Computed values

crystal & symmetry & method & DOS within ~0.2 eV of E$_F$ [states/eV per atom] \\
\hline
LaPtGe$_3$ & I4mm & WC & 0.284 \\